Simulation summary

Task: estimate the the RPA on the spins' coupling (on r²SCAN+U's orbitals) result for V9O17 [P-1] (remark: too small to rank the orders).
Answer: RPA energy difference ΔE = E(AFM) − E(FM) 1 meV per magnetic atom

Task: estimate the the RPA on the spins' coupling (on r²SCAN+U's orbitals) result for orthorhombic AlCa2CrO5 [Ima2, no. 46].
Answer: RPA energy difference ΔE = E(AFM) − E(FM) -85 meV per magnetic atom and RPA cation–anion–cation exchange constant -21.2 meV

Q: What does the RPA on the spins' coupling (on r²SCAN+U's orbitals) give for rhombohedral MgMnO6Ti2 [R3, no. 146] (remark: too small to rank the orders)?
A: The RPA energy difference ΔE = E(AFM) − E(FM) is -4 meV per magnetic atom.